Calculated properties

With r2SCAN+rVV10, we obtain for antipolar orthorhombic (Pbca) Hf0.5Zr0.5O2 with Se on 6.25% of the anion sites (stress-free, one quasi-random Hf16Zr16O60Se4 cell) (remark: the antipolar phase is strongly distorted) a CN_eff(Hf) of 6.4, an average first-shell bond length of Hf of 2.143 Å, a CN_eff(Zr) of 6.1, an average first-shell bond length of Zr of 2.152 Å, a CN_eff(O) of 3.3 and an average first-shell bond length of O of 2.142 Å.